Calculated properties

Mg2In3N2 (space group I4/mmm); r2SCAN+rVV10; heat of formation -0.39 eV atom⁻¹
LaOI (space group P4/nmm); r²SCAN; heat of formation -3.08 eV atom⁻¹